Computed values

| Compound | Symmetry | System | Functional | Remark | 50% accumulation frequency of the lattice thermal conductivity [THz] | Mean free path below which phonons carry 50% of the heat [nm] |
|---|---|---|---|---|---|---|
| 3C-SiC | F-43m | Rh_C center, charge +1, no free-carrier scattering, 1e20 defects/cm³, 300 K, relaxation-time approximation | PBEsol (partly with r2SCAN force constants) + T-matrix and Boltzmann transport | the same calculation in r2SCAN missed its lab check on dopants that give free carriers; the defect's scattering is probably a little low; may not be converged in the phonon mesh; from a small supercell, whose images affect the defect strongly | 4.8 | 230 |
| MgO | - | Na_Mg center, charge -1, no free-carrier scattering, 1e20 defects/cm³, 300 K, relaxation-time approximation | PBEsol (partly with r2SCAN force constants) + T-matrix and Boltzmann transport | the same calculation in r2SCAN missed its lab check on dopants that give free carriers; the defect's scattering is probably a little low | 6.2 | 38 |